Simulation summary

Crystal & Symmetry & Case & Method & Remark & Isotropic ¹¹B hyperfine coupling constant [MHz] & ¹¹B anisotropic hyperfine constant b (A∥ = a + 2b) [MHz] \\
\hline
h-BN & P6$_{3}$/mmc, #194 & boron-site beryllium neighboring a nitrogen vacancy defect (Be$_{B}$–Vac$_{N}$), at the measured lattice, charge +1, spin 1/2, about Cs symmetry, nucleus: B with 2 N at 1.38 Å, with the most spin, mean of 2 alike & hybrid DFT (HSE06) & this charge is never the stable one; in a test radical the isotropic part was over 25% off the all-electron value & 92.5 & 18.0 \\